Pd diffusion along the Σ5(210)[001] STGB in fcc Rh by r²SCAN (remark: this method missed its lab check) => E_segr vs the solute in its ground-state site in bulk Rh (<0 = bound) -0.42 eV